DFT results

Compound & Space group & System & Theory & Calculated electronic band gap [eV] & experiment \\
\hline
Pb3SeTe2 & P3m1, #156 & - & HSE06 & 1.1 & - \\
NiCu3 & Cmmm & -1.2% biaxial strain in the (100) plane & PBE & 0.0 & unstrained Cu0.75Ni0.25 (alloy, Fm-3m): band gap = 0 eV (metallic, no gap) \\